Computed values

Crystal; Symmetry; System; Method; Remark; Result
V12GaCoRh2; Fm-3; -; MACE-MPA-0 (machine-learned potential); -; energy of formation -0.3 eV/atom
Pb7S4Se3; #12; chlorine substitutional on selenium (site 2 of 2), on 1 of 9 sublattice sites; r2SCAN; -; substitution energy -0.2 eV
Ca2VO3; #12; neutral oxygen monovacancy (next to 3 Ca and 3 V), 48-site supercell, all Δμ = 0 relative to the elemental phases; HSE06; doubtful: it includes the strain energy of another functional's geometry; defect formation energy 6.2 eV
NaCu3ZrSe2S2; #35; -; LMBJ; -; hole mass (harmonic mean over directions) 1.162 m_e